Formula  Space group  lab value  Functional  Remark  Formation energy from the elements [eV per atom]
tin dioxide  Pbca  SnO2 (rutile, P42/mnm): formation enthalpy = -138.8 kcal/mol  hybrid DFT (HSE06)  doubtful: it includes the strain energy of another functional's geometry  -1.68
Cd3Mg2Se4Te  R3m  -  hybrid DFT (HSE06)  -  -0.96
SrMgF4  Cmcm  -  SOGGA  doubtful: it includes the strain energy of another functional's geometry  -3.64
Ag2Sn5 intermetallic  C2/m  -  AM05  -  0.05